First-principles data

At the RPBE//rev-vdW-DF2 level, Al(CH3CH(CH2)CH3)2Br adsorbed on Al/Sc-terminated Al3Sc(111) (remark: the same calculation in rev-vdW-DF2 missed its lab check) shows an adsorption energy (negative if bound) of -0.30 eV and a formation energy (against Al(s), HBr(g), CH4(g) and H2(g)) of 4.94 eV.
According to r2SCAN, Na on Ti's site in TiAl3 in I4/mmm (rich limits set by the pure elements or spontaneous vacancies, ignoring other compounds) (remark: not checked against measurements) has a solution energy (Ti-rich, Na from bulk Na) of 3.02 eV and a solution energy (Al-rich, Na from bulk Na) of 1.28 eV.
According to ωB97M-V//ωB97X-D3(BJ), gaseous MoF(NH2) (name: amidofluoromolybdenum) (remark: not checked against measurements; a ground state's spin is unsure) has an adiabatic electron affinity of 0.83 eV and an anion vertical detachment energy of 0.87 eV.
At the RPBE//rev-vdW-DF2 level, Ir(C2H5)(CO)3 adsorbed on Ir(111) (remark: the same calculation in rev-vdW-DF2 missed its lab check; a ligand is bound by another atom than usual; some starts fell apart, so it may be short-lived) shows a formation energy (against Ir(s), CH4(g), H2O(g) and H2(g)) of 6.53 eV.
According to transition-state theory on rev-vdW-DF2//r2SCAN+rVV10, the reaction O-H* + Ru(EtCp)2 → O-Ru(EtCp)* + EtCpH (Ru(EtCp)2 = bis(ethylcyclopentadienyl)ruthenium) at a full inhibitor layer of acetic acid (bound by AcOH + OH* → C2H3O2* + H2O; 0.7 per nm²) on methylated amorphous SiO2 (a model of SiOCH), with 2.8 Si-CH3 and 1.4 OH per nm² (1.45 nm² cell, gas at 10 Pa) (remark: not checked against measurements; one patch of a glass that a learned potential made; the slab may have a lower form; with estimated vibrations) has a Arrhenius activation energy of the reaction from the adsorbed state (250 °C) of 2.22 eV, a log10 of the rate constant of the reaction from the adsorbed state in s⁻¹ (250 °C) of -8.2, a log10 of the reverse rate constant in s⁻¹ (250 °C) of 7.9, a Arrhenius activation energy of desorption of the gaseous product (250 °C) of 1.37 eV, a log10 of the rate constant of desorption of the gaseous product in s⁻¹ (250 °C) of 6.1 and a log10 of the reaction probability per collision (250 °C) of -23.5.
At the ωB97M-V//ωB97X-D3(BJ) level, gaseous AlH2(NHtBu) (name: (tert-butylamido)dihydridoaluminium) shows a N 2p share of the orbital emptied by vertical ionization of 74 %, a C 2p share of the orbital emptied by vertical ionization of 12 %, a Al 3p share of the orbital emptied by vertical ionization of 8 % and a root-mean-square radius of the orbital emptied by vertical ionization of 1.5 Å.
At the CCSD(T)//ωB97X-D3(BJ) level, gaseous CHFBr (name: bromofluoromethyl radical) (remark: not checked against measurements) shows a vertical ionization energy of 8.99 eV, a vertical electron affinity of 0.22 eV, an adiabatic electron affinity of 1.39 eV and an anion vertical detachment energy of 2.56 eV.
At the RPBE ΔSCF on r2SCAN+rVV10 geometries level, a C atom (bonded to 3 F and C) of intact adsorbed CF3COOH on half-monolayer (2×1) phase of O in triply coordinated sites on Mo(110) (θ = 0.89 nm⁻²) (remark: not checked against measurements; at best metastable, as a reacted form is lower) shows a core-level C 1s binding-energy shift (relative to C bonded to 3 F and C in gaseous CF3COOH, after adding the adsorbate-free surface's work function) of -1.78 eV.
According to PBEsol ΔSCF on r2SCAN+rVV10 geometries, a surface Si atom (bonded to 3 Si, and to F of the adsorbate; level with the adsorbate-free surface's top heavy atom; one of 2 alike) beside reacted ClF3 (split into ClF (with no bond to the surface) and 2 × F (on Si)) on H-terminated Si(111) (one H per top-layer Si atom) (θ = 0.87 nm⁻²) (remark: other products may be lower) has a core-level Si 2p3/2 binding energy (from the vacuum level of the adsorbate-free surface, calibrated to one measured line) of 105.07 eV and a core-level Si 2p3/2 binding-energy shift (relative to the substrate's own line) of 0.95 eV.
According to LDA, wurtzite Al0.67Sc0.33N with Zn on 4.17% of the cation sites and Hf on 4.17% of the cation sites (stress-free, one quasi-random Al28Sc16Hf2Zn2N48 cell) has a static permittivity perpendicular to c (at fixed strain) of 10.12 and a static permittivity along c (at fixed strain) of 15.05.
At the PBEsol (partly with r2SCAN force constants) + T-matrix and Boltzmann transport level, the oxygen monovacancy (V_O) in monoclinic HfO2 (O_3c site, defect charge +2, N_def = 1×10²⁰ cm⁻³, scattering by carriers omitted, axis convention a < b < c) (remark: the same calculation in r2SCAN missed its lab check on dopants that give free carriers; the defect's scattering is probably a little low; the host's anharmonic force constants fit less well than usual; a lower structure may have been missed; this charge state may not be the stable one) shows a lattice thermal conductivity at 300 K (along a) of 10.8 W/(m K), a lattice thermal conductivity at 300 K (along b) of 12.2 W/(m K) and a lattice thermal conductivity at 300 K (perpendicular to a and b) of 9.42 W/(m K).
According to rev-vdW-DF2, the reaction Ti(cyclo[CCHCHCHCH])* → Ti* + cyclo[CCHCHCHCH]* on Si-terminated C54-TiSi2(111) precovered with 2.2 Ti(Cp) per nm² (1.82 nm² cell) (remark: this method missed its lab check on clean surfaces' barriers; only an estimate, as no saddle converged; the clean surface's cell may differ in width) has an energy of the transition state less that on the clean surface, both relative to the gas of 0.45 eV.